We ran DFT (r2SCAN) on Y3Rh3Ga8 (Immm) and found that its rms displacement at 298 K (Y, a) is 0.082 Å, its rms displacement at 298 K (Y, b) is 0.083 Å, its rms displacement at 298 K (Y, c) is 0.084 Å, its rms displacement at 298 K (Rh, a) is 0.073 Å, its rms displacement at 298 K (Rh, b) is 0.081 Å and its rms displacement at 298 K (Rh, c) is 0.069 Å.
We ran DFT (r2SCAN) on M'-type YbTaO4 and found that its rms displacement at 298 K (O, a) is 0.074 Å, its rms displacement at 298 K (O, b) is 0.077 Å and its rms displacement at 298 K (O, c) is 0.077 Å.
We ran r²SCAN+U on Sr3Fe2O5Cl2 (I4/mmm) and found that its rms displacement at 298 K (Sr, c) is 0.108 Å, its rms displacement at 298 K (Sr, perpendicular to c) is 0.087 Å, its rms displacement at 298 K (Fe, c) is 0.073 Å, its rms displacement at 298 K (Fe, perpendicular to c) is 0.069 Å, its rms displacement at 298 K (O, c) is 0.111 Å and its rms displacement at 298 K (O, perpendicular to c) is 0.094 Å.
We ran r²SCAN+U on CaMoO3 (P2_1/c) and found that its rms displacement at 298 K (O, a) is 0.081 Å, its rms displacement at 298 K (O, b) is 0.079 Å and its rms displacement at 298 K (O, c) is 0.080 Å.